Simulation summary

P21/c HfO2 with Se substituting for 3.12% of the anions, no external stress, supercell composition Hf32O62Se2 by r2SCAN (remark: not checked against measurements) → mean optical permittivity 4.83
Al-doped m-Hf0.25Zr0.75O2 (P21/c), 6.25 cat% Al, with 1.56% compensating O vacancies, relaxed lattice parameters and positions (zero stress), one Zr23Hf7Al2O63 SQS, no configurational averaging by HSE06 (remark: not checked against measurements) → mean optical permittivity 4.35